crystal; space group; system; functional; remark; result
RbLi2BiCl6; R-3; (11-20) surface, 13.1 Å film; HISS; doubtful: it includes the strain energy of another functional's geometry; surface energy 0.2 J/m²
monoclinic LiSr2RuO6; P21/c, monoclinic; K-for-Sr substitution, 1 in 8; DFT (r2SCAN); -; "density of states within about 0.4 eV of the Fermi level 0.350 states/eV per atom; spin polarisation near the Fermi level 57.52 %; net spin moment of the cell 2.914 μB; largest spin moment on one atom 0.459 μB"
orthorhombic SnGe2(001); Imma, orthorhombic; 12.0 Å film, hydrogen-capped; r²SCAN+rVV10; -; ionization potential 4.3 eV
monoclinic ScBi3Se6; P21/m, monoclinic; -; DFT (PBEsol); -; shortest distance between two atoms 2.757 Å
Tl2ZrSe3; P21/m; -; DFT (PBEsol); -; bulk modulus 33 GPa
AgNCO; P21/m; Ga substituting for Ag, 1 in 8; rVV10; -; "lattice constant a 3.321 Å; lattice constant b 6.666 Å; lattice constant c 5.559 Å; mean distance from the doped site to its 2 nearest neighbours 2.494 Å; change in volume per atom 1.981 %"
Ta4AlC3; P63/mmc; Au substituting for Ta (6-fold site), 12.5% Au; DFT (PBEsol); -; density of states within about 0.4 eV of the Fermi level 0.318 states/eV per atom
BaInSnH; P3m1; Pb substituting for In, 1 in 9; DFT (r2SCAN); -; "lattice constant a 4.804 Å; lattice constant c 5.437 Å; mean distance from the doped site to its nearest neighbour 2.056 Å; change in volume per atom 1.027 %"